Compound; Space group; System; Theory; Remark; Thermoelectric power (TEP) at 600 K with doping of 1e+18 per cubic centimetre [μV K⁻¹]; Thermoelectric power (TEP) at 600 K with doping of 1e+19 per cubic centimetre [μV K⁻¹]; Thermoelectric power (TEP) at 600 K with doping of 1e+20 per cubic centimetre [μV K⁻¹]; Thermoelectric power (TEP) at 600 K with doping of 1e+21 per cubic centimetre [μV K⁻¹]
Ag2InGaS4; I-4; mobile holes (h⁺); HSE06 + SOC; -; 687; 489; 299; 138
Sr4PdTi3O12; P-1; conduction electrons; r2SCAN + SOC; The undoped crystal's own electrons and holes change the coefficient by 10 μV/K or more up to 10¹⁸ per cm³ at 900 K, and the second set's often at heavier doping and lower temperature too. Those values hang on the gap, and on giving electrons and holes the same relaxation time. r2SCAN usually makes a gap too narrow. HSE06 gives these bands a gap of 2.25 eV; -542; -344; -154; -66